Calculated properties

crystal; space group; case; theory; remark; result
the gas-phase ion-pair formation e⁻ + SiH2(SMe2) → SiH(SMe2)⁺ + H⁻ + e⁻; -; -; CCSD(T)//ωB97X-D3(BJ); not checked against measurements; thermochemical threshold at 0 K 8.81 eV
gas-phase reaction NCCHO → NCCO + H; -; -; r2SCAN+rVV10//PBE0-D3(BJ); not checked against measurements; 298 K enthalpy of reaction 354.1 kJ/mol
the reaction AlClF* → AlF* + Cl* on Al-terminated Al3Ta(110); -; -; rev-vdW-DF2; this method puts whole depositions too far uphill; reaction energy at infinite separation of the adsorbed species 0.60 eV
LuPt₂Si₂; I4/mmm; -; HSE06 hybrid DFT; "not checked against measurements; the lattice has imaginary phonons at 295 K in one or more functionals"; "resistivity–mean free path product for transport along a, constant-λ approximation 13.0 ×10⁻¹⁶ Ω m²; ρλ along the c axis at constant λ 9.00 ×10⁻¹⁶ Ω m²; orientation-averaged ρ₀λ figure of merit in the constant-mean-free-path approximation 11.3 ×10⁻¹⁶ Ω m²"
InGaZnO₄; P2/m; complex formed by a fluorine interstitial and substitutional magnesium on the zinc site, with its cations ordered, in its lowest form at each charge; HSE06 hybrid DFT; not checked against measurements; "formation energy relative to the unstrained crystal at -1.5% hydrostatic volume strain, charge -1, Fermi energy at the valence band edge 89 meV; formation energy relative to the unstrained crystal at +1.5% hydrostatic volume strain, charge -1, Fermi energy at the valence band edge -96 meV; formation energy at -2% (001) biaxial strain relative to the unstrained crystal, charge state -1, Fermi level at the valence band maximum 412 meV; formation energy at +2% (001) biaxial strain relative to the unstrained crystal, charge state -1, Fermi level at the valence band maximum -428 meV; change in defect formation energy at -1% strain under uniaxial stress along [100], charge state -1, Fermi level at the VBM 54 meV; change in defect formation energy at +1% strain under uniaxial stress along [100], charge state -1, Fermi level at the VBM -52 meV"
Si–N scission by H2O (aq, H₃PO₄-assisted) at corner SiF-NH of cage Si₄(NH)₆ (Si3N4 cluster model, H at other corners); -; 3 further explicit waters, etchant at 1 mol/L, associative path; r2SCAN-D4/SMD//B3LYP-D4; "this method missed its lab check; in ωB97M-V/SMD it lies below a neighboring minimum, so is no barrier from that side"; "Gibbs energy ΔG of transition state 2 (transfer of hydrogen) relative to the infinitely separated reactants at 25 °C -11.8 kJ/mol; ΔG(TS3, H transfer) vs. separated reactants at 25 °C -37.4 kJ/mol"
LiPt₇; Fm3̄m; r2SCAN structure; r2SCAN + spin-orbit coupling; -; ⟨v_F⟩ 4.53 ×10⁵ m/s
the gas-phase dissociative electron attachment e⁻ + SiBr4 → SiBr3 + Br⁻; -; -; B2GP-PLYP-D3(BJ)//ωB97X-D3(BJ); not checked against measurements; thermochemical threshold at 0 K 0.48 eV